Calculated properties

| Formula | Symmetry | Case | experiment | Functional | Remark | Result |
|---|---|---|---|---|---|---|
| Al10As2Sb3P5 | Pm | - | - | PBEsol | - | mean Sb–neighbor distance (4 nearest neighbors) 2.598 Å; mean P–neighbor distance (4 nearest neighbors) 2.410 Å |
| Ta3MoSe8 | P1 | neutral Se vacancy (site 4 of 8), 24-atom cell | - | optB88-vdW | doubtful | density of electronic states g(E) within roughly 0.4 eV on either side of the Fermi level 0.421 states/eV per atom |
| SnGeO4 | P-421m | (001) surface, 12.2 Å film | - | PBE+D3(BJ) | - | E_vac − E_CBM 5.75 eV |
| TiSiC2 | P63mc, no. 186 | (11-20)-oriented surface, d_slab = 8.0 Å | - | PBE | - | ionization energy 4.31 eV |
| zinc-blende CdSe | - | - | CdSe (wurtzite, P63mc): formation enthalpy -34.6 kcal/mol (298 K) | LAK | doubtful: it includes the strain energy of another functional's geometry | formation enthalpy -0.83 eV/atom |
| IrCoSi2 | P21, no. 4 | (001)-oriented surface, d_slab = 4.6 Å | - | PBEsol | doubtful: the k-mesh, or the interpolation on it, may be too coarse | electron work function 4.79 eV |
| Mo2SeS3 | - | indium dopant on a molybdenum site (next to 4 S and 2 Se) in a sheet, 25% In doping | - | rSCAN | - | total spin magnetic moment of the cell 1 μ_B; largest local magnetic moment (spin contribution) 0.485 μ_B |
| Cu | - | (110)-oriented film, thickness of about 9 Å, with substitution of the outermost Cu by Pd | - | PBEsol | - | electron work function 4.89 eV |
| Hf2ZrTiO8 | I-4 | - | - | WC | doubtful: it includes the strain energy of another functional's geometry | mixing energy relative to HfZrO4 and HfTiO4 in the I41/a structure 3.557 meV per atom |
| W | Im-3m, no. 229 | - | - | PBEsol | - | density of electronic states g(E) within roughly 0.4 eV on either side of the Fermi level 0.465 states/eV per atom |
| HgZnSSe | R3m, no. 160 | (11-20)-oriented surface, d_slab = 12.2 Å | - | PBEsol | - | ionization energy 5.64 eV |
| Ti2Nb2CN3 | I4/mmm, no. 139 | oxygen dopant on a nitrogen site (next to 2 Nb and 4 Ti), substituted fraction x = 1/12 | - | LDA | - | substitution energy E_sub -1.60 eV |
| CdGeN2 | - | (11-20) film, about 8 Å thick (on the ordered crystal's own axes), with Pb for the outermost Cd | - | LDA | - | computed lowest direct band-gap energy E_dir 0.516 eV |
| LiCaP | P-62m | (10-10) surface, 18.0 Å film | - | LDA | doubtful: it includes the strain energy of another functional's geometry | surface energy per unit area 1.15 J/m² |
| Zn2SeS | P-4m2 | - | - | SevenNet-l3i5 (machine-learned potential) | - | atomic volume 21.9 Å³/atom |
| Pb2ZrTiO6 | Cm, no. 8 | - | - | HSE06 | - | computed widest gap in the density of states around EF 3.857 eV; computed highest occupied to lowest unoccupied eigenvalue gap 3.857 eV |
| CaZrO3 | P3m1, no. 156 | (11-20)-oriented surface, d_slab = 7.1 Å | - | PBEsol | doubtful: it includes the strain energy of another functional's geometry | surface energy per unit area 0.95 J/m² |
| ZrTiSeS5 | Pm, no. 6 | 2D sheet, layer number N = 1 | - | HSE06 | doubtful | E_vac − E_CBM 4.82 eV |
| Fe2STe | P21/m, no. 11 | 2D sheet, layer number N = 1 | - | PBE+D3(BJ) | doubtful | average nearest-neighbour interatomic distance 2.268 Å; out-of-plane distance between the outermost atoms 3.639 Å; lattice parameter a 3.639 Å; lattice constant b 7.186 Å |
| HfWC | P3m1 | (11-20) surface, 6.2 Å film | - | PET-OMat-S (machine-learned potential) | - | surface energy per unit area 2.79 J/m² |
| LiAlC2O6 | R-3, no. 148 | phosphorus dopant on an oxygen site, substituted fraction x = 1/24 | - | LDA | - | total spin magnetic moment of the cell 1 μ_B; largest local magnetic moment (spin contribution) 0.358 μ_B |
| scheelite-type PbMoO4 | - | tungsten dopant on a molybdenum site, substituted fraction x = 1/4 | - | PBE | doubtful: it includes the strain energy of another functional's geometry | substitution energy E_sub -0.39 eV |
| Ge2Sb2Se2TeS2 | Cm, no. 8 | - | - | PBE | doubtful | computed band gap 0.00 eV |
| SnSeTe | P3m1 | sheet, 1 layer | - | PBE+D3(BJ) | doubtful | electron work function 4.90 eV |
| Al | Fm-3m, no. 225 | - | bulk modulus 75 GPa (adiabatic) | PBE | - | bulk elastic modulus 78 GPa |
| CrCo2Si Heusler alloy | - | - | - | optB88-vdW | doubtful: the average over energy may be far from the value at the Fermi level itself, and can even change the other way | spin polarization ratio near the Fermi energy 95.55 % |
| Fe4Ni | I4/m | - | - | PBEsol | - | formation enthalpy 0.04 eV/atom |
| Ge2Si2C | R3m | - | - | PET-MAD-S 1.6 (machine-learned potential) | - | C44 54.02 GPa |
| zinc-blende BP | F-43m, no. 216 | (110)-oriented surface, d_slab = 6.4 Å | - | PBEsol | - | ionization energy 5.78 eV |
| wurtzite AlP | P63mc, no. 186 | (11-20)-oriented surface, d_slab = 9.7 Å | - | PBEsol | - | surface energy per unit area 0.90 J/m² |
| ReWMoO9 | P3m1, no. 156 | - | - | PBEsol | - | atomic volume 13.6 Å³/atom |
| TaNbCo6 | P-6m2, no. 187 | neutral cobalt vacancy (site 2 of 2), 24-site supercell, all Δμ = 0 relative to the elemental phases | - | r2SCAN | - | defect formation enthalpy ΔHf 1.87 eV |